Computed values

formula, symmetry, system, theory, result
Pb3SeTe2, Pmmn, "(100) slab, 4.5-Å-thick slab", r²SCAN, surface energy 0.21 J/m2
AlGa7Se5S3, P3m1, "Ge(Ga) center (site 4 of 7), 1 in every 21 substituted", r2SCAN+rVV10, substitution energy 2.06 eV
GaCrV2O6, R3, "Pb(V) center (site 1 of 2), 1 in every 8 substituted", BLYP, net spin moment of the cell 1 μB; largest spin moment on one atom 2.460 μB
KCO2H, Cmcm, "(100) slab, 11.7-Å-thick slab", r²SCAN, distance between the film's outermost nuclei 10.93 Å; shortest distance between two atoms 1.108 Å